DFT results

We ran r2SCAN meta-GGA on a (20-1) slab of monoclinic La2Co2Ga2C [C2/m] (terminated by Ga over Co) and found that its surface energy γ is 1.31 J m⁻².
We ran r2SCAN meta-GGA on the (110) surface of Li2AgSn [F-43m] (ending in Li2AgSn over Li2AgSn) and found that its surface relaxation Δz of the outer Ag atoms (relative to the slab center, outward positive) is -0.27 Å and its surface relaxation Δz of the outer Sn atoms (relative to the slab center, outward positive) is 0.10 Å.